YPtCuSi2 (I-4m2, #119) by DFT (r2SCAN) => V_zz(Y) 0.04 ×10²¹ V/m², V_zz(Pt) -7.52 ×10²¹ V/m², EFG asymmetry (Pt) 0.00